| Compound | Symmetry | System | Functional | Result |
|---|---|---|---|---|
| NiAl3 | Imm2 | - | r2SCAN | electronic density of states near the Fermi level (within about 0.2 eV) 0.370 states/eV per atom; mean carrier speed at the Fermi energy 7.224 10⁵ m/s |
| Ni1 Pd1 Sn2 | Pmc2_1 | +3% uniaxial strain along [010], other dimensions held | PBE | electronic density of states near the Fermi level (within about 0.2 eV) 0.298 states/eV per atom |